According to G₀W₀@r2SCAN, WTe3O12 (R-3) has a bandgap calculated with G0W0 of 3.71 eV.